Calculated properties

Mg2Si2As3P (#5) was studied in PET-OMat-S (machine-learned potential), where its volume equals 23 Å³ per atom.
An atomically thin sheet of Ga2TeS (#160) (1 layer) was studied in SCAN (remark: doubtful), where its EA equals 4.4 eV.